First-principles data

## Sn2Ti3O10 [#35]
r²SCAN results
ρ: 5.40 g/cc
decomposition energy (negative if stable): 36 meV per atom
atomization energy per atom: 5.95 eV atom⁻¹